Calculated properties

Task: estimate the DFT (r2SCAN) result for tetragonal Hf4Zr6Rh9AuSn2Bi8 (P-4, #81).
Answer: theoretical density 10.88 g cm⁻³, ΔE vs. competing phases 19 meV/atom and cohesion energy 5.34 eV atom⁻¹

Q: What does perturbation theory (r2SCAN) give for Bi2Te3 (P-3m1) (temperature: 600, bands: hse06, carriers: holes, doping: 19)?
A: The electronic contribution to the dielectric constant as entered in AMSET is 19.9.

Q: What does G0W0 from r2SCAN give for Sc3Ni2In3 (P-62m)?
A: The τ_e at 2 eV (G₀W₀) is 6.8 fs, the G0W0 electron inelastic scattering length at 2 eV is 1.1 nm, the G0W0 electron inelastic scattering length at 5 eV is 0.5 nm, the G0W0 hole lifetime at 2 eV is 5.7 fs and the G0W0 hole inelastic mean free path at 2 eV is 0.6 nm.

Q: What does r2SCAN+rVV10 give for rhombohedral LiBiSe2(0001) surface (R-3m, #166)?
A: The specific surface energy is 0.41 J/m^2.

In the lab, SrAl12O19 (magnetoplumbite, P63/mmc) shows a band gap of 7.6 eV (approximate).
Task: estimate the hybrid DFT (HSE06) result for hexagonal SrAl12O19 (P63mc, #186).
Answer: calculated energy band gap 6.54 eV

Q: What does DFT (r2SCAN) give for PbHgTi2O6 (R3)?
A: The heat of formation is -2.30 eV atom⁻¹.

Q: What does DFT (r2SCAN) give for K12MoO6 (R-3)?
A: The polarization contrast in reflectance at 633 nm is 10 points, the average interband ε_2 from 800 to 2500 nm is 7.2, the ⟨σ_abs⟩/V over the 700–1350 nm band for a small sphere in H₂O is 42.3 μm² per μm³ and the ⟨σ_abs⟩/V over the 400–700 nm band for a small sphere in H₂O is 14.1 μm² per μm³.

Q: What does DFT (r2SCAN) give for the (10-14) surface of Ba3Y4O9 (R-3c)?
A: The ionisation energy is 4.15 eV.

Task: estimate the r2SCAN+rVV10 result for orthorhombic ordered Mg0.25Cd0.75Sb2(221) surface (C222, #21).
Answer: specific surface energy 0.54 J/m^2

Task: estimate the r2SCAN+rVV10 result for Li2Ca2N (R-3m).
Answer: lowest of the three principal plasma energies 1.91 eV, median-to-maximum ratio of the plasma frequencies along the three principal axes 1, solar absorptivity of a planar surface 38 %, visible light transmittance of a film 10 nm thick 82 %, localised surface plasmon Q factor (−ε_1/ε_2) for 1064 nm light 0.00 and R(1064 nm) 81 %

Task: estimate the PBEsol+DMFT at 600 K with no U on the anions, paramagnetic, at long wavelengths result for Bi2NiMnO6 (P21/c) (double counting: following, bands: pbesol, kelvin: 600, wavelength: 633).
Answer: static electronic refractive index (DFT+DMFT) 2.88

Q: What does r2SCAN+U with the gap of VASP's G0W0 from r2SCAN, with independent particles give for rhombohedral LiCuO2 (R-3m, #166) (gap: G0W0, wavelength: 365, period: 100, width: 30, height: 150)?
A: The n_film(365 nm) is 2.22 and the Im(ñ) of the film at 365 nm is 2.62.

Q: What does r2SCAN+rVV10 give for La2BiTe (R-3m)?
A: The mean atomic volume is 35.1 Å3/atom.

Q: What does r2SCAN+rVV10, for the best-conducting or the mean polarisation give for cubic CaY7Bi2Se6 (Fm-3m, #225)?
A: The energy of the lowest-lying plasmon mode for the most conducting or the mean polarization is 1.82 eV.

Q: What does DFT (r2SCAN) give for tetragonal Pd2Cu11Zn7(118) surface (I4/mmm, #139)?
A: The specific surface energy is 1.42 J/m^2.

Q: What does Boltzmann equation in r2SCAN, with Zn's mass set to 24.3 give for Ca2ZnSiTe (P63/mmc) (temperature: 300, mass of: Zn, mass: 24.3)?
A: The mean relative phonon linewidth at 300 K (BTE, r2SCAN, one element's mass changed) is 1.18 %, the wave-like tunneling fraction of the lattice thermal conductivity at 300 K from the Boltzmann transport equation in r2SCAN with the mass of one element altered is 2.34 %, the r2SCAN BTE 4ph share of heat-carrying phonon scattering at T = 300 K with mass substitution on one element is 8.3 % and the mean free path above which phonons carry half of the heat at 300 K (Boltzmann transport equation, r²SCAN, altered mass for one element) is 24.0 nm.